Computed values

SrEu4Ag5 (P4/mmm)
functional: PET-OMat-S (machine-learned potential)
frequency of the lowest Γ-point optical mode (negative values denote imaginary frequencies): 25.16 1/cm

Cr6FePt5 (Immm)
functional: PET-OMat-S (machine-learned potential)
frequency of the lowest Γ-point optical mode (negative values denote imaginary frequencies): 76.86 1/cm

AgCo2Cu4Mg (Pmm2)
functional: MACE-MPA-0 (machine-learned potential)
frequency of the lowest Γ-point optical mode (negative values denote imaginary frequencies): 55.45 1/cm

Nb8Pd (Fmmm)
functional: PBEsol
frequency of the lowest Γ-point optical mode (negative values denote imaginary frequencies): 117.2 1/cm

Ba5Se4Te (I4/m)
functional: PET-OMAD-S+D3(BJ) (machine-learned potential)
frequency of the lowest Γ-point optical mode (negative values denote imaginary frequencies): 46.95 1/cm

CuMoTa6W4 (Imm2)
functional: MACE-MPA-0 (machine-learned potential)
frequency of the lowest Γ-point optical mode (negative values denote imaginary frequencies): 96.44 1/cm

TiNbGaC (P-6m2)
functional: PBEsol
frequency of the lowest Γ-point optical mode (negative values denote imaginary frequencies): 89.21 1/cm

C2F2O4Xe (C2/m), P = 1 GPa
functional: HSE06+D3(BJ)
frequency of the lowest Γ-point optical mode (negative values denote imaginary frequencies): 62.05 1/cm